1. tetragonal ordered Co2NiAl2.5In0.5 [I4/mmm]: LDA D(E) averaged from about 0.4 eV below to about 0.4 eV above E_F 0.575 states/eV per atom
2. trigonal Cu3CdZn2O6 [P3m1]: PBEsol D(E) averaged from about 0.4 eV below to about 0.4 eV above E_F 0.670 states/eV per atom, spin polarization P close to the Fermi level -7.27 %
3. antiperovskite La3InN [Pm-3m]: HSE06 D(E) averaged from about 0.4 eV below to about 0.4 eV above E_F 0.378 states/eV per atom, highest Gamma-point phonon wavenumber of the calculated cell 337.6 cm-1
4. ScZr2N3 [C2/m]: LDA D(E) averaged from about 0.4 eV below to about 0.4 eV above E_F 0.281 states/eV per atom
5. monoclinic Cu5Ag [P2/m]: optB86b-vdW D(E) averaged from about 0.4 eV below to about 0.4 eV above E_F 0.304 states/eV per atom
6. trigonal Pd9InSn2 [P-3m1]: optPBE-vdW D(E) averaged from about 0.4 eV below to about 0.4 eV above E_F 0.654 states/eV per atom, highest Gamma-point phonon wavenumber of the calculated cell 187.2 cm-1, mixing enthalpy with respect to Pm-3m Pd3Sn and Pm-3m Pd3In 0.935 meV/atom
7. tetragonal Ir4PdAuZn6 [I4/mmm], [001] axis strained uniaxially by -1%: HSEsol D(E) averaged from about 0.4 eV below to about 0.4 eV above E_F 0.274 states/eV per atom, energy difference ΔE with respect to the unstrained lattice 0.778 meV/atom, longitudinal stress in uniaxial tension (+) or compression (−) -1.865 GPa
8. monoclinic Nb3SeS8 [C2/m]: rSCAN D(E) averaged from about 0.4 eV below to about 0.4 eV above E_F 0.524 states/eV per atom